First-principles data

With r2SCAN meta-GGA, we obtain for H_i at the TiN(001)/Si(001) interface (1.35×10¹⁴ per cm²) (remark: an idealized interface; this method failed its lab check) a ΔΦ_Bn (doped − undoped) of -0.02 eV. With r2SCAN meta-GGA, we obtain for Sb in place of Si at the interface of TiSi(001) on Si(111) (0.49×10¹⁴ per cm²) (remark: the Fermi level reaches a band edge; an idealized interface; this method failed its lab check) a ΔΦ_Bn (doped − undoped) of -0.09 eV.